At the r²SCAN level, ScHfSn (P4/nmm) shows a lattice parameter along the a axis of 4.232 angstrom, a unit-cell edge length c of 7.814 angstrom, a volumetric mass density of 8.119 g/cm³, an average nearest-neighbour interatomic distance of 3.008 angstrom and a minimum distance between any two atoms of 2.993 angstrom.

According to HSE06, a neutral Si vacancy (next to 4 Si, 2 Ta, 1 Ti and 1 V) in TiTa2VSi8 (C2) (36-atom cell) has a density of states N(E) averaged over approximately EF ± 0.4 eV of 0.313 states/eV per atom.

At the PBE0-1/3 level, NaLiMnI4 (I-4) shows a C44 of 3.94 GPa, a highest spin moment of any atom of 4.684 Bohr magnetons, a VRH Poisson's ratio of 0.332, a longitudinal acoustic velocity (polycrystalline average) of 1.729 km s⁻¹, an isotropic aggregate VS of 0.868 km s⁻¹ and a Debye temperature (elastic) of 83.18 K.

According to PBEsol+DMFT, neutral interstitial indium (Inᵢ) in BaInCrF₆ (P3m1) (54 atoms per supercell) has a largest persistent d-electron local moment in the paramagnet of 3.850 Bohr magnetons and a largest instantaneous d-electron local moment of 3.898 Bohr magnetons.

According to HISS, the (101) facet of HfAgGe₂ (P4/nmm) (10.7 Å thin film) has an electron work function of 5.0 eV.

According to MS-PBEl, neutral helium at an interstitial site (Heᵢ) in SrCuP (P6̄m2) (24 atoms per supercell) has a density of states N(E) averaged over approximately EF ± 0.4 eV of 0.189 states/eV per atom.

According to HSE06, a manganese-on-hafnium substitution (Mn_Hf) (14-fold site) in Hf₃GaC (Cmcm) (8.33% Mn doping) has a density of states N(E) averaged over approximately EF ± 0.4 eV of 0.407 states/eV per atom, a spin polarization ratio near the Fermi energy of 4.31 %, a total spin magnetic moment of the cell of 3.274 Bohr magnetons and a highest spin moment of any atom of 3.624 Bohr magnetons.

At the r²SCAN+SOC level, the (110) facet of CaLaZn (I4mm) (5.1 Å thin film) shows an electron work function of 3.0 eV.

According to GGA-PBEsol, a neutral selenium vacancy (Vac_Se) (site 6 of 7) in a sheet of V₂Pt₃S₃Se₇ (30 atoms per supercell) (remark: doubtful: it relaxed to a cell whose proportions differ from the given one's by over 8%) has a total spin magnetic moment of the cell of 2.029 Bohr magnetons and a highest spin moment of any atom of 0.662 Bohr magnetons.

According to N12, BaNi₂Si (R3̄m) has a density of states N(E) averaged over approximately EF ± 0.2 eV of 0.815 states/eV per atom and a mean carrier speed at the Fermi energy of 3.872 10⁵ m/s.

According to GGA-PBEsol, SrPd₂Al (R3̄m) has a density of states N(E) averaged over approximately EF ± 0.4 eV of 0.442 states/eV per atom.

According to MACE-MPA-0 (machine-learned potential), Cs2TaBr6 (Fm-3m) has a cell volume per atom of 38 Å³ per atom.

According to rVV10, TaFeTe₂ (P3m1) has a lowest zone-center optical phonon frequency (negative if imaginary) of 87.90 cm⁻¹.

At the r²SCAN+D3(BJ) level, ScTeCl (Pmmn) shows a cell volume per atom of 29 Å³ per atom.

According to PET-OMat-S (machine-learned potential), Cr₃FeCo₄ (Fmm2) has an isotropic aggregate VS of 3.772 km s⁻¹ and a Debye temperature (elastic) of 567.5 K.

At the GGA-PBEsol level, the (110) facet of CoB (I4₁/amd) (4.1 Å thin film) shows an electron work function of 5.4 eV.

According to GGA-PBEsol, a neutral sulfur vacancy (V_S) (site 4 of 5) in a sheet of ordered W₀.₆Mo₀.₄S₂ (30 atoms per supercell) has a VBM depth below vacuum of 5.8 eV.

According to LDA, a tin-on-antimony substitution (Sn_Sb) in ordered InP₀.₇₅Sb₀.₂₅ (P1) (1-in-4 replacement) has a calculated energy of the lowest unoccupied state relative to the highest occupied state of 0.000 eV.

According to GGA-PBEsol, a neutral tellurium vacancy (V_Te) in a sheet of NbMo₂Se₄Te₂ (27 atoms per supercell) (remark: doubtful) has an electron work function of 5.2 eV.

At the r²SCAN level, Sc substituting for Hf in Hf2Ni3Cu4 (C2/m) (1 in 8) shows an energy of substitution of 0.0 eV.

According to GGA-PBEsol, a phosphorus-on-antimony substitution (P_Sb) (site 3 of 3) in InGa₄As₂Sb₃ (R3m) (1-in-9 replacement) (remark: doubtful: it relaxed to a cell whose proportions differ from the given one's by over 8%) has a density of states N(E) averaged over approximately EF ± 0.4 eV of 0.040 states/eV per atom.

At the r²SCAN level, O substituting for F in KFeF3 (Pm-3m) (16.7% O) (remark: doubtful: the result may have an error that comes from the set-up or the analysis) shows a highest spin moment of any atom of 3.751 Bohr magnetons.

At the HSE06 level, the (010) facet of MgCd₂STe₂ (Imm2) (6.6 Å thin film) shows a CBM depth below vacuum of 3.5 eV.

According to GGA-PBEsol, the (100) surface of Pb4Se3Te (P21/m) (10.1 Å film) (remark: doubtful: the cells may differ in a second way, such as a distortion that only some of them made, so their differences needn't come from the stated change) has a VBM depth below vacuum of 4.6 eV.

At the r²SCAN+rVV10+SOC level, ordered W₀.₅Mo₀.₅Ni (P4/mmm) shows a density of states N(E) averaged over approximately EF ± 0.4 eV of 0.908 states/eV per atom.

According to GGA-PBEsol, Ga₃AlB₄N₈ (P3m1) has a calculated width of the largest electronic gap close to EF of 2.922 eV and a calculated energy of the lowest unoccupied state relative to the highest occupied state of 2.922 eV.

According to r²SCAN, the (110) facet of Ru₂Co₂CuAl₅ (P4/mmm) (4.2 Å thin film) (remark: doubtful) has an electron work function of 4.7 eV.

At the HSE06 level, the (100) surface of Ni3Al2 (Fdd2) (6.3 Å film) shows a density of states N(E) averaged over approximately EF ± 0.2 eV of 0.395 states/eV per atom.

At the vdW-DF level, neutral zinc on the silicon site (Zn_Si) (next to 1 Si and 2 Zn) in Y₃Zn₂Si₄ (C2/m) (27-atom supercell, elemental reference states) (remark: doubtful: it includes the strain energy of another functional's geometry) shows a defect formation energy of 0.5 eV.

According to HSE06, the (100) facet of Ag₂In₃Sn₂ (C2/m) (8.3 Å thin film) (remark: doubtful) has a density of states N(E) averaged over approximately EF ± 0.2 eV of 0.320 states/eV per atom.

At the PET-MAD-S 1.6+D3(BJ) (machine-learned potential) level, a neutral zinc vacancy (V_Zn) (site 5 of 6) in CdZn₆Se₇ (R3m) (42-atom supercell, elemental reference states) shows a defect formation energy of 3.5 eV.

According to GGA-PBEsol, the (100) facet of Fr₂PoCl₄Br₂ (I4/mmm) (7.7 Å thin film) has a VBM depth below vacuum of 6.9 eV.